With RPBE, we obtain for niobium [Im-3m] (under (123)[11-1] shear, all other stress components relaxed) a Cauchy shear stress τ under 21% shear deformation of 7.90 GPa, a Cauchy shear stress τ under 24.5% shear deformation of 8.68 GPa and a Cauchy shear stress τ under 26.2% shear deformation of 8.63 GPa.
Calculations on gallium arsenide [F-43m] (under (111)[11-2] shear, all other stress components relaxed) with DFT (PBEsol) yield a Cauchy shear stress τ under 21% shear deformation of 4.76 GPa, a Cauchy shear stress τ under 24.5% shear deformation of 4.97 GPa, a Cauchy shear stress τ under 28% shear deformation of 5.03 GPa, a Cauchy shear stress τ under 31.5% shear deformation of 4.99 GPa and a Cauchy shear stress τ under 35% shear deformation of 4.85 GPa.